Calculated properties

Q: What does RPBE on rescaled PBEsol geometries give for a kink in the step along [1-10] on the (110) surface of Ir (space group Fm-3m) (unreconstructed, from the vicinal (10 11 -2) surface with kinks 10.8 Å apart and terraces 10.1 Å wide) (remark: the same calculation in r2SCAN+rVV10 missed its lab check; not converged with the slab's thickness or the k-mesh)?
A: The estimated mean kink–kink distance for noninteracting thermal kinks at T = 25 °C is 24000 nm, the estimated mean kink–kink distance for noninteracting thermal kinks at T = 200 °C is 280 nm and the estimated mean kink–kink distance for noninteracting thermal kinks at T = 400 °C is 29 nm.